Calculated properties

1. 4H-SiC, magnesium–carbon complex (Mg_Si–C_i), 4H polytype, charge -1, spin 1/2, on the quasi-cubic site of Si, about Cs symmetry, nucleus: C with 3 Si at 1.82 Å and 1 Mg at 2.05 Å, 2.95 Å from the atom with the most spin, mean of 2 alike: r2SCAN on HSE06 geometries (remark: in a test radical the isotropic part was over 25% off the all-electron value) ¹³C Fermi contact term a 8.67 MHz, b(¹³C) (where A∥ = a + 2b) 1.46 MHz
2. C (Fd-3m), aluminum–beryllium complex (Al_C–Be_C), charge +1, spin 1, about C3v symmetry, nucleus: C with 4 C at 1.52 to 1.55 Å, 1.52 Å from the atom with the most spin, mean of 6 alike: DD-PBE0 on HSE06 geometries ¹³C Fermi contact term a -2.53 MHz, b(¹³C) (where A∥ = a + 2b) 1.85 MHz, Voronoi spin population of the atom 0.021 electrons